Computed values

Within r2SCAN meta-GGA, Mo3Ta2V2 (space group C2/m) (in the V2W2Mo3 lattice) is found to have a density of electronic states g(E) within roughly 0.2 eV on either side of the Fermi level of 0.757 states/eV per atom.

Within LAK, Sn2Rh (space group I4/mcm) is found to have a density of electronic states g(E) within roughly 0.2 eV on either side of the Fermi level of 0.383 states/eV per atom.

Within DFT (PBEsol), Y5P (space group R-3m) is found to have a density of electronic states g(E) within roughly 0.2 eV on either side of the Fermi level of 1.215 states/eV per atom, a G_H of 24.24 GPa, a VRH-averaged elastic modulus E of 61.70 GPa, a C11 of 85.45 GPa, a C12 of 32.00 GPa and a C13 of 23.95 GPa.

Within r2SCAN meta-GGA, Cu4Ni3Ru (space group Cmm2) (shear strain of +2.25% between the [010] and [100] directions) is found to have a density of electronic states g(E) within roughly 0.2 eV on either side of the Fermi level of 0.923 states/eV per atom, a degree of spin polarisation around E_F of -49.07 % and a largest local magnetic moment (spin contribution) of 1.043 Bohr magnetons.

Ag2NiCo (space group P-6m2) was studied in r2SCAN meta-GGA, where its density of electronic states g(E) within roughly 0.2 eV on either side of the Fermi level equals 0.710 states/eV per atom, its degree of spin polarisation around E_F equals -58.03 % and its largest local magnetic moment (spin contribution) equals 1.976 Bohr magnetons.

VSrS3 (space group Pm-3m) (in the SrSiS3 lattice) was studied in vdW-DF2, where its density of electronic states g(E) within roughly 0.2 eV on either side of the Fermi level equals 0.923 states/eV per atom, its degree of spin polarisation around E_F equals 81.74 %, its C11 equals 62.13 GPa, its C12 equals 62.10 GPa, its C44 equals 29.16 GPa and its largest local magnetic moment (spin contribution) equals 1.375 Bohr magnetons.

VW2Se6 (space group Cm) was studied in rev-vdW-DF2, where its density of electronic states g(E) within roughly 0.2 eV on either side of the Fermi level equals 0.473 states/eV per atom.

Within DFT (PBEsol), Ta5AgIn4 (space group P4/mmm) (at 16 GPa) is found to have a density of electronic states g(E) within roughly 0.2 eV on either side of the Fermi level of 0.522 states/eV per atom.

CoCr8 (space group I4/mmm) ([100] axis strained uniaxially by +1.2%) was studied in r2SCAN meta-GGA, where its density of electronic states g(E) within roughly 0.2 eV on either side of the Fermi level equals 0.781 states/eV per atom, its degree of spin polarisation around E_F equals 17.20 % and its largest local magnetic moment (spin contribution) equals 1.728 Bohr magnetons.

Within BLYP, Sn4NiPd (space group P4/mmm) (+2.25% strain along [001], no Poisson relaxation) is found to have a density of electronic states g(E) within roughly 0.2 eV on either side of the Fermi level of 0.508 states/eV per atom, a strain energy of 3.882 meV atom⁻¹ and a uniaxial stress σ (positive in tension) of 2.048 GPa.

Lu5Se4P (space group I4/mmm) was studied in r2SCAN meta-GGA, where its density of electronic states g(E) within roughly 0.2 eV on either side of the Fermi level equals 0.345 states/eV per atom.

Cu2RuTa (space group Pmmn) was studied in r2SCAN meta-GGA, where its density of electronic states g(E) within roughly 0.2 eV on either side of the Fermi level equals 0.625 states/eV per atom.

Within DFT-LDA, TiRbBr3 (space group P6_3/mmc) ((11-20) plane strained biaxially by -1.6%) is found to have a density of electronic states g(E) within roughly 0.2 eV on either side of the Fermi level of 0.505 states/eV per atom and a largest local magnetic moment (spin contribution) of 1.026 Bohr magnetons.

Within LAK, InHg7 (space group Fm-3m) is found to have a density of electronic states g(E) within roughly 0.2 eV on either side of the Fermi level of 0.177 states/eV per atom.

Fe3Mo (space group P6_3/mmc) was studied in vdW-DF-cx, where its density of electronic states g(E) within roughly 0.2 eV on either side of the Fermi level equals 1.249 states/eV per atom, its degree of spin polarisation around E_F equals -20.11 % and its largest local magnetic moment (spin contribution) equals 0.358 Bohr magnetons.

TiMo2Si3Ge3 (space group C2) (-1.2% uniaxial strain along [010]) was studied in mBEEF, where its density of electronic states g(E) within roughly 0.2 eV on either side of the Fermi level equals 0.369 states/eV per atom.

Within PBEsol+SOC, Ag3Gd3Si2Ge (space group P-62m) is found to have a density of electronic states g(E) within roughly 0.2 eV on either side of the Fermi level of 0.184 states/eV per atom, a largest local magnetic moment (spin contribution) of 6.768 Bohr magnetons and a largest orbital moment magnitude on any atom of 0.038 Bohr magnetons.

PtU (space group Cmcm) ((001) plane strained biaxially by +3.6%) was studied in WC, where its density of electronic states g(E) within roughly 0.2 eV on either side of the Fermi level equals 2.194 states/eV per atom, its mean carrier speed at the Fermi energy equals 1.528 10⁵ m/s and its degree of spin polarisation around E_F equals 23.62 %.

Al4RuRh2 (space group R3m) was studied in r2SCAN meta-GGA (remark: doubtful: the average over energy may be far from the value at the Fermi level itself, and can even change the other way), where its density of electronic states g(E) within roughly 0.2 eV on either side of the Fermi level equals 0.600 states/eV per atom.

Within HSE06 hybrid DFT, Lu2AsSb (space group R-3m) is found to have a density of electronic states g(E) within roughly 0.2 eV on either side of the Fermi level of 0.096 states/eV per atom.

Within HSE06 hybrid DFT, AlW3Nb3Ti (space group R3) ([11-20] axis strained uniaxially by -0.75%) is found to have a density of electronic states g(E) within roughly 0.2 eV on either side of the Fermi level of 0.388 states/eV per atom, a strain energy of 0.842 meV atom⁻¹ and a uniaxial stress σ (positive in tension) of -2.166 GPa.

Ni2PtFeCo2 (space group P4mm) was studied in PBEsol+SOC, where its density of electronic states g(E) within roughly 0.2 eV on either side of the Fermi level equals 1.233 states/eV per atom, its largest local magnetic moment (spin contribution) equals 2.656 Bohr magnetons and its largest orbital moment magnitude on any atom equals 0.093 Bohr magnetons.

Within TASK, Ba4AsS3 (space group Pm-3m) (+3.6% biaxial strain in the (111) plane, other dimensions held) is found to have a density of electronic states g(E) within roughly 0.2 eV on either side of the Fermi level of 0.611 states/eV per atom.

Within DFT (PBEsol), V2HfN (space group Cmmm) is found to have a density of electronic states g(E) within roughly 0.2 eV on either side of the Fermi level of 1.030 states/eV per atom and a mean carrier speed at the Fermi energy of 2.090 10⁵ m/s.